Computed values

[r2SCAN] Cu at the (10-13)[1-210] symmetric tilt boundary in hexagonal close-packed Ru, sitting substitutionally on Ru positions, solute excess counted as 4.5 solute atoms per nm²: minimum Cu-Ru distance = 2.49 Å, minimum Cu-Cu distance = 2.70 Å, net atomic charge of the Cu solute from Bader analysis = 0.06 e, change in grain boundary normal expansion with respect to the clean boundary = -0.06 Å
[r²SCAN-D4//ωB97X-D3(BJ)] gas-phase negative ion formation via e⁻ + RhCl2(OH) → RhCl(OH) + Cl⁻ (remark: not checked against measurements; a ground state's spin is unsure): 0 K thermochemical threshold energy = -0.86 eV
[PBEsol] tetragonal BaTiO3 with a 180° domain wall parallel to (100), -3% in-plane biaxial strain, polar axis out of plane (remark: the same calculation in r2SCAN+rVV10 missed its lab check): wall thickness 2ξ for a tanh profile = 2.2 Å
[r²SCAN + T-matrix] silicon-I, substitutional Nb, q = +1, with off-site relaxation of the niobium atom (remark: not checked against measurements): phonon frequency at the scattering resonance = 3.0 THz
[harmonic transition-state theory on optB88-vdW//rev-vdW-DF2] loss of one N(CH3)2 ligand from Al(N(CH3)2)2(Cp)* to give Al(N(CH3)2)(Cp)* and N(CH3)2* on the Al/Ni termination of NiAl(110) (remark: the same calculation in rev-vdW-DF2 missed its lab check on barriers): log10 of the forward rate coefficient in s⁻¹ at 200 °C = 6.3, log10 of the forward rate coefficient in s⁻¹ at 300 °C = 7.6, log10 of the forward rate coefficient in s⁻¹ at 400 °C = 8.5, base-10 logarithm of the per-site reverse rate constant in s⁻¹ at 300 °C and unit coverages = 7.9, reactive sticking coefficient at 300 °C (log10) = 0.0
[r²SCAN+rVV10] Zr(NMe2)4 adsorbed on amorphous SiO2 with 4.1 OH per nm², molecularly adsorbed at 0.69 per nm² (remark: one small patch, and a learned potential made the glass; the surface is metastable, as it has a lower form; at best metastable, as a reacted form is lower in r2SCAN+rVV10): Bader net charge on the adsorbed molecule or its fragments = 0.06 e, adsorption-induced vacuum level shift = -0.51 eV
[r²SCAN+rVV10] F/H-terminated AlN(10-10) (one F per surface Al, one H per surface N), etch step *AlF + *NH + HF(g) + HF(g) → *AlF-F + *NH-H + HF(g) (HF splitting its H-F bond over AlF and NH, with a second HF as the proton's relay), supercell cross-section 0.93 nm² (remark: not checked against measurements): pre-reaction coadsorption energy of the two molecules (negative values indicate binding) = -1.11 eV, energy of the separated products relative to the separated reactants = 1.19 eV, overall reaction energy at the best site identified (reactants and products both separated) = 0.85 eV, reaction energy from separated reactants to adsorbed products = 0.54 eV
[r²SCAN with HSE06 band edges] ferroelectric lithium niobate, Zn at the Nb position: lowest stable net charge = -3 e
[r²SCAN+rVV10] ZrSiO4 glass, reaction Zr-O + H2O → Zr-OH + H-O of one molecule with one Zr-O bond, at one 1.99 Å bond picked as typical, with the attacked Zr bonded to 8 O, and the leaving O to 1 Si and 1 Zr at an angle of 160° to the bond, with the molecule beside it, before it reacts (remark: a learned potential made the glass; other bonds change too): interatomic distance from the attacked Zr center to the leaving-group O = 2.07 Å, distance between the attacked Zr and the O of the molecule = 3.80 Å, r(O_mol···H_transferred) = 1.03 Å, distance of the transferred hydrogen atom from the leaving oxygen atom = 1.48 Å
[HSE06] zinc-blende GaP in F-43m, O on P's site, in its lowest form at each charge (remark: not checked against measurements): ΔE_f (q = +1, E_F = E_VBM) at a hydrostatic volume change ΔV/V_0 = -1.5% = -85 meV, ΔE_f (q = +1, E_F = E_VBM) at a hydrostatic volume change ΔV/V_0 = +1.5% = 78 meV, formation energy relative to the unstrained crystal at -2% biaxial strain in the (001) plane, most stable orientation, defect charge +1, Fermi energy at the valence band edge = -70 meV, formation energy relative to the unstrained crystal at +2% biaxial strain in the (001) plane, most stable orientation, defect charge +1, Fermi energy at the valence band edge = 236 meV, E_form(ε = -1%) − E_form(ε = 0), uniaxial σ ∥ [110], q = +1, E_F = E_V, lowest-energy orientation = -5 meV, E_form(ε = +1%) − E_form(ε = 0), uniaxial σ ∥ [110], q = +1, E_F = E_V, lowest-energy orientation = 25 meV
[binary-encounter-Bethe (BEB) theory on Hartree-Fock orbitals with an ωB97M-V threshold] gaseous TaCl2(NH2), name: amidodichlorotantalum (remark: not checked against measurements; Hartree-Fock's electronic state may differ from DFT's; a ground state's spin is unsure; spin-contaminated): peak electron-impact total ionization cross section (TICS) = 13.6 Å², electron ionization (EI) cross-section peak energy = 70 eV
[ωB97M-V/SMD//B3LYP-D4] fourth transition state in the aqueous cleavage of the Si-O bond of SiF3-OSi(CH3)3 (a cluster model of a silylated oxide or low-k film) by water (helped by H3PO4), 3 further explicit waters, etchant at 1 mol/L, associative path; at this point: Si-O breaks: Wiberg bond index (WBI) for the Si-O bond to the departing group = 0.26, charge of the central Si in Knizia's intrinsic atomic orbital scheme = 2.05 e, IAO partial charge of the leaving oxygen atom = -0.82 e
[HSE06 on r²SCAN geometries] amorphous InGaZnO4, O atom (bonded to 1 In and 2 Ga; 3.14 Å from the defect) at an O vacancy (charge +2; the missing O was bonded to 3 In and 1 Ga; nearest metals In at 2.2 Å, Ga at 2.4 Å, In at 2.4 Å, In at 2.6 Å and Ga at 3.4 Å) (remark: such values missed their lab check; a learned potential made the glass): ¹⁷O quadrupole coupling C_Q (eQV_zz/h) = 3.95 MHz
[r²SCAN+rVV10] initially unpassivated copper (100) surface with nitrogen adsorbed to an areal density of 3.9 atoms/nm², reaction NH3(g) → N(surface) + 3/2 H2(g), 1.01 nm^2 surface supercell (remark: this method missed its lab check): ΔE_r averaged over coverage from 0 to this value = 1.05 eV
[scalar-relativistic PBE0] two-atom system of uncharged K and Mn in free space, lowest-lying state found, central collision (b = 0), energy in the centre-of-mass frame (remark: not checked against measurements): classical turning point at 1 eV = 2.449 Å, classical turning point at 3 eV = 1.946 Å, classical turning point at 10 eV = 1.519 Å, classical turning point at 30 eV = 1.218 Å, classical turning point at 100 eV = 0.920 Å, classical turning point at 300 eV = 0.697 Å
[ωB97M-V//r²SCAN+rVV10] fluorine-terminated m-HfO2(-111) with a F surface density of 18.3 nm⁻², reaction Hf(py)2* + 4 F* → Hf vacancy + HfF4(py)2(g) (py = pyridine) at a top Hf atom (originally bonded to already come out onto the surface, 6.3 Å from its site, and has 6 F), restructured surface, 1.31 nm² supercell (remark: not checked against measurements; crowded by its periodic images; the surface has many rebuilt forms, and lower ones may exist; the surface is metastable, as it has a lower form): energy change on desorption of the etch product = 4.28 eV
[HSE06] Al7InN8 in Cm, interstitial As, atomically ordered alloy (remark: a lower state may be missing; this method missed its lab check on levels): ZPL (e⁻ capture at q = +1) = 2.46 eV, reorganisation energy λ for electron capture by a centre of charge +1 = 0.70 eV, average vibrational quantum for electron capture by a centre of charge +1 = 80 meV, lower-bound estimate of the Huang–Rhys parameter S for electron trapping in charge state +1 = 8.7, classical barrier for nonradiative electron capture in the +1 charge state = 1.10 eV, peak emission energy E_em for electron capture at charge +1 (if radiative) = 1.76 eV
[ωB97M-V without VV10//ωB97X-D3(BJ)] gaseous TiCl4(SMe2), name: tetrachloro(dimethyl sulfide)titanium: electric dipole moment = 5.15 D
[LAK on r²SCAN geometries] 3C-SiC (F-43m) with B on 3.12% of the Si sites (1.5×10²¹ cm⁻³), periodic array of neutral dopants, at the undoped r2SCAN lattice, no spin-orbit coupling (remark: not checked against measurements): zone-folding-corrected Fermi velocity ratio v_F(doped)/v_F(undoped band) = 1, Bloch character of the unfolded band at the Fermi energy = 95 %, B character of the band at the Fermi surface = 1.9 %, projected weight of the undoped band on the atom to be replaced, at the Fermi surface = 0.9 %
[HSE06 (partly with r²SCAN force constants) + T-matrix and Boltzmann transport] alpha-alumina, interstitial As, +3 charge state, 1 × 10²⁰ defects per cm³, at 300 K within the relaxation time approximation, excluding scattering by free carriers (remark: the same calculation in r2SCAN missed its lab check on dopants that give free carriers; the defect's scattering is probably a little low): frequency below which phonons carry 50% of the heat = 3.5 THz, MFP below which phonons contribute 50% of the lattice thermal conductivity = 69 nm
[r²SCAN-D4/SMD//B3LYP-D4] the aqueous cleavage of the Si-O bond of Si(OH)3-OSn(OH)3 (a cluster model of a silicate of Sn) by F⁻, 3 further explicit waters, etchant at 1 mol/L, associative path (remark: this method missed its lab check; includes the metal's uptake of water; the metal may hold too few waters; forms with a further bridge, which can be much lower, were left out): free energy of the product complex with respect to the isolated reactants at 25 °C = -58.1 kJ/mol
[B2GP-PLYP-D3(BJ)//ωB97X-D3(BJ)] gaseous SF4, name: sulfur tetrafluoride (remark: not checked against measurements): vertical ionization energy = 12.84 eV, first VDE of the corresponding monoanion = 4.16 eV
[optB88-vdW//rev-vdW-DF2] reaction AlH(MeCp)* → AlH* + (MeCp)* on Al/Sc-terminated Al3Sc(111) (remark: the same calculation in rev-vdW-DF2 missed its lab check): activation energy (E_a) relative to the adsorbed reactant state = 0.58 eV
[LAK + Boltzmann transport with a constant mean free path] V2CAs in P63/mmc, r2SCAN structure (remark: the same calculation in r2SCAN missed its lab check): ordinary Hall coefficient R_0 at 295 K in a weak field parallel to a (negative for electron-like carriers) = -0.924 ×10⁻¹⁰ m³/C, ordinary part of the weak-field Hall coefficient at 295 K for H//c (R_H < 0 if electron-like) = -2.94 ×10⁻¹⁰ m³/C, ordinary ⟨R_H⟩ (295 K, B → 0, orientation average) = -1.59 ×10⁻¹⁰ m³/C
[r²SCAN-D4/SMD//B3LYP-D4] cleavage of the Ge–O bond by HF in water for the GeF3-OSiH3 cluster model of oxidized SiGe, 3 added explicit waters, c(etchant) = 1 mol/L, along the associative path (remark: this method missed its lab check): G(reactant complex) − G(separated reactants) at 25 °C = 32.1 kJ/mol, ΔG for forming the first intermediate, an adduct, from the separate reactants at 25 °C = -21.7 kJ/mol, G(TS2) − G(separated reactants) for the Ge–F bond-forming and H-transfer step at 25 °C = -4.9 kJ/mol, Gibbs free energy of the second intermediate (adduct) relative to the separated reactants at 25 °C = -52.3 kJ/mol, G(INT3, adduct) − G(separated reactants) at 25 °C = -59.1 kJ/mol, ΔG(separated reactants → adduct Int4) at 25 °C = -36.4 kJ/mol
[LAK on r²SCAN geometries] amorphous In-Ga oxide (In:Ga = 1:5), In atom (neighbours O at 2.06, 2.08, 2.11 and 2.39 Å; nearest metal Ga at 2.97 Å; 5.2 Å from the defect) at an O vacancy holding one H (charge 0; as H on metal; the missing O was bonded to 3 Ga; nearest metals Ga at 1.8 Å, Ga at 1.8 Å, Ga at 2.4 Å, Ga at 3.4 Å and Ga at 3.5 Å) (remark: not checked against measurements; a learned potential made the glass; the isotropic part lacks core polarization; this form is never the stable one in HSE06): isotropic hyperfine interaction with the indium-115 nucleus = 1647 MHz, smallest-magnitude principal value of the ¹¹⁵In hyperfine tensor = 1577 MHz, principal ¹¹⁵In hyperfine coupling constant of intermediate magnitude = 1587 MHz, ¹¹⁵In A-tensor principal value (largest by absolute value) = 1777 MHz
[scalar-relativistic r²SCAN] two-atom system of uncharged Lu and Bi in free space, lowest-lying state found, central collision (b = 0), energy in the centre-of-mass frame (remark: not checked against measurements; lacks spin-orbit coupling, which matters here): classical turning point at 1 eV = 2.146 Å, classical turning point at 3 eV = 2.045 Å, classical turning point at 10 eV = 1.843 Å, classical turning point at 30 eV = 1.591 Å, classical turning point at 100 eV = 1.291 Å
[PBEsol ΔSCF on r²SCAN+rVV10 geometries] clean (0001) surface of cobalt, C atom (in C7H10Pt; bonded to H, 2 C and Pt) of reacted Pt(MeCp)Me3 (split into C7H10Pt (on Co) and 2 × CH3 (on Co)), adsorbed at a surface density of 1.19 × 10¹⁴ per cm² (remark: its lab check passed, but had no case like this; other products may be lower): binding energy of the C 1s photoemission line (zero at the Fermi level, calibrated using one measured line) = 284.30 eV
[r2SCAN] tantalum nitride (TaN) in P-6m2, Ag at the Ta position: Bader charge on Ag = 0.27 e, Ag magnetic moment = 0.0 μ_B, defect relaxation volume = 2.2 Å³, minimum Ag-N distance = 2.39 Å, minimum Ag-Ta distance = 2.83 Å
[rev-vdW-DF2] CH3C(CH)N adsorbed on Ni(111): net adsorbate charge (Bader partitioning of the electron density) = -0.85 e, work function shift on adsorption at 1 adsorbate per 0.85 nm² = -0.75 eV, highest harmonic vibrational frequency of the adsorbate = 3035 1/cm
[r2SCAN] amorphous In-Ga-O with In:Ga = 3:1, In atom (bonded to 5 O; 2.63 Å from the defect) at an O vacancy (charge +2; the missing O was bonded to 3 In; nearest metals In at 2.3 Å, In at 2.5 Å, In at 2.6 Å, In at 2.6 Å and Ga at 3.5 Å) (remark: such values missed their lab check, which had only other elements; a learned potential made the glass): ¹¹⁵In quadrupolar coupling constant C_Q = 283 MHz, quadrupolar asymmetry = 0.32
[rev-vdW-DF2] splitting of WO2(CH3)Cl* into co-products WO2Cl* and CH3* on the (110) face of tungsten (remark: this method puts whole depositions too far uphill): reaction energy E_rxn, non-interacting separate adsorbates = -0.48 eV